DFT results

crystal & case & functional & ionization potential [eV] \\
\hline
HfS$_5$SeSn$_2$ & two-dimensional crystal, biaxial strain ε$_∥$ = -1.2% & DFT (PBE) & 5.99 \\